{"formula": "Sn0.881Ge0.119O2", "sg": "No. 136", "case": "substitutionally disordered alloy", "xc": "DFT-r2SCAN", "heat of formation [eV atom⁻¹]": -1.85}
{"formula": "akimotoite (MgSiO3)", "case": "Si_Mg defect", "xc": "r²SCAN with HSE06 band edges", "charge-state transition level (+2/+1) referenced to the VBM [eV]": 5.56, "charge-state transition level (+2/+1) under the CBM [eV]": 2.58, "charge-state transition level (+1/0) referenced to the VBM [eV]": 5.57, "charge-state transition level (+1/0) under the CBM [eV]": 2.56, "charge-state transition level (0/−1) referenced to the VBM [eV]": 7.18, "charge-state transition level (0/−1) under the CBM [eV]": 0.95}